When Ga substituting for Al at the Σ9 (221)[1-10] symmetric tilt grain boundary in fcc Al (one Ga atom per 0.48 nm² of boundary, pulled along its normal at 0 K with the lateral lattice held, 80-site bicrystal 5.6 Å across at its narrowest with boundaries 14 Å apart, strain counted from the clean bicrystal's length, tension positive) is calculated with DFT (r2SCAN), the normal stress (at 0% strain) is 0.0 GPa, the normal stress (at 3% strain) is 3.3 GPa, the normal stress (at 6% strain) is 5.6 GPa, the normal stress (at 9% strain) is 7.5 GPa and the normal stress (at 12% strain) is 8.5 GPa.

We ran RPBE on F substituting for Cu at the Σ5 (310)[001] symmetric tilt grain boundary in fcc Cu (one F atom per 0.20 nm² of boundary, pulled along its normal at 0 K with the lateral lattice held, 40-site bicrystal 3.6 Å across at its narrowest with boundaries 12 Å apart, strain counted from the clean bicrystal's length, tension positive) and found that its normal stress (at 0% strain) is 0.5 GPa, its normal stress (at 3% strain) is 4.2 GPa and its normal stress (at 6% strain) is 7.1 GPa.